Computed values

[r2SCAN meta-GGA] Zr₃WN₄ [Pmm2]: density = 9.320 g/cc, mean NN distance = 2.225 angstrom, lattice parameter a = 3.073 angstrom, lattice constant b = 5.584 angstrom, c lattice constant = 5.331 angstrom, mean W-site bond distance (CN = 6) = 2.194 angstrom
[rVV10] Al₃GaTeSe₂S [Pm]: ΔHf = -0.7 eV/atom